First-principles data

- MgZnSi (space group #189): GGA-PBEsol intrinsic resistivity at 300 K 13.0 μΩ·cm
- MgRh2In (space group #225): GGA-PBEsol intrinsic resistivity at 300 K 3.9 μΩ·cm
- BaPtIn5 (space group #123): GGA-PBEsol intrinsic resistivity at 300 K 17.6 μΩ·cm
- Ta3VW2C3 (space group P3m1): GGA-PBEsol intrinsic resistivity at 300 K 21.5 μΩ·cm
- MgLaRhSi2 (space group #119): r²SCAN intrinsic resistivity at 300 K 25.4 μΩ·cm
- MoCu (space group #11), in the unit cell of MoAg: GGA-PBEsol intrinsic resistivity at 300 K 25.6 μΩ·cm
- ruthenium monosilicide (space group #14), in the unit cell of CoSi: GGA-PBEsol intrinsic resistivity at 300 K 18.6 μΩ·cm
- MgTaIr2 (space group #139): GGA-PBEsol intrinsic resistivity at 300 K 12.1 μΩ·cm
- HfZrSn2As2 (space group P4mm): r²SCAN intrinsic resistivity at 300 K 29.8 μΩ·cm
- Ru2PtCuAl4 (space group #21): GGA-PBEsol intrinsic resistivity at 300 K 35.8 μΩ·cm
- BaAuInGe2 (space group I4mm), on the lattice of BaAuAlGe2: GGA-PBEsol intrinsic resistivity at 300 K 14.3 μΩ·cm
- MgYPdRh (space group #216), in the unit cell of MgYPdAg: GGA-PBEsol intrinsic resistivity at 300 K 17.0 μΩ·cm
- Ta3Al5 (space group #65): GGA-PBEsol intrinsic resistivity at 300 K 22.3 μΩ·cm
- HfYB4 (space group #47): r²SCAN intrinsic resistivity at 300 K 10.6 μΩ·cm
- Au7Sn (space group #225): r²SCAN intrinsic resistivity at 300 K 18.4 μΩ·cm
- W3IrPt2 (space group P4/mmm): GGA-PBEsol intrinsic resistivity at 300 K 23.3 μΩ·cm
- Hf4AuC2P (space group #187): r²SCAN intrinsic resistivity at 300 K 43.3 μΩ·cm
- Mg4AuAl (space group #97): r²SCAN intrinsic resistivity at 300 K 10.1 μΩ·cm
- ZrMo4VN6 (space group #146), in the unit cell of ZrNb4VN6: GGA-PBEsol intrinsic resistivity at 300 K 49.6 μΩ·cm
- Zr4AlSn (space group I422): r²SCAN intrinsic resistivity at 300 K 49.8 μΩ·cm
- Nb3TiC4 (space group #65): GGA-PBEsol intrinsic resistivity at 300 K 18.0 μΩ·cm
- NbMoSi (space group #69): r²SCAN intrinsic resistivity at 300 K 48.2 μΩ·cm
- Zr3ZnPtNiAl3 (space group #174): GGA-PBEsol (remark: doubtful) intrinsic resistivity at 300 K 201.7 μΩ·cm
- TaNb5N6 (space group P-6m2): GGA-PBEsol intrinsic resistivity at 300 K 17.1 μΩ·cm
- RuSn2 (space group #140): GGA-PBEsol intrinsic resistivity at 300 K 27.4 μΩ·cm
- ordered NiGa0.25Al0.75 (space group #123): GGA-PBEsol intrinsic resistivity at 300 K 7.0 μΩ·cm
- Mg2AuRh (space group P4/mmm): r²SCAN intrinsic resistivity at 300 K 6.2 μΩ·cm
- WCoCuAl (space group #99): GGA-PBEsol intrinsic resistivity at 300 K 17.0 μΩ·cm
- YTiB4 (space group #191), in the unit cell of YZrB4: r²SCAN intrinsic resistivity at 300 K 11.3 μΩ·cm
- SrAl (space group #63): GGA-PBEsol intrinsic resistivity at 300 K 50.9 μΩ·cm
- TaMoCN (space group #164): GGA-PBEsol intrinsic resistivity at 300 K 25.6 μΩ·cm
- SrLaSi2 (space group Cmcm): GGA-PBEsol intrinsic resistivity at 300 K 40.7 μΩ·cm